hexagonal InBi (indium bismuthide) (P63mc, no. 186) by DFT-PBE -> polycrystalline shear modulus in the Voigt-Reuss-Hill approximation 13.59 GPa, polycrystalline Young's modulus (Hill) 35.49 GPa, stiffness matrix element C11 50.22 GPa, stiffness matrix element C12 24.01 GPa, stiffness matrix element C13 16.60 GPa, stiffness matrix element C33 59.47 GPa
tetragonal Na2Mn2AsSb (P4mm, no. 99), -1.2% uniaxial deformation along [110] by DFT-PBEsol -> maximum local spin moment 3.426 μB, elastic strain energy 0.649 meV atom⁻¹, uniaxial stress σ (positive in tension) -0.800 GPa
orthorhombic InGaPAs (Pmn21, no. 31), +1% (001) biaxial strain by PBEsol+D3(BJ) -> calculated VBM–CBM gap 0.2 eV
hexagonal WTaS2Se2 (P-6m2, no. 187), sheared by +2.25% between the [11-20] and [0001] axes by PBE+D3(BJ) -> mean nearest-neighbour distance 2.501 Å, shortest S nearest-neighbour distance 2.435 Å, maximum first-shell S–neighbour separation r_max 2.437 Å
Hf2S3Se (Imm2) by DFT-r2SCAN (remark: doubtful: it includes the strain energy of another functional's geometry) -> formation energy -1.7 eV atom⁻¹
rhombohedral Au5Sn (R32, no. 155) by vdW-DF2 -> formation energy 0.0 eV atom⁻¹; vs lab value: formation enthalpy -34.8 kJ/mol (ζ′, hcp)
tetragonal IrPt (P4/mmm, no. 123) by DFT-PBEsol -> cell volume per atom 15 Å3/atom
hexagonal In2GaAlO6 (P-6m2, no. 187), -1.5% (0001) biaxial strain by PET-OMat-S (machine-learned potential) -> cell volume per atom 11 Å3/atom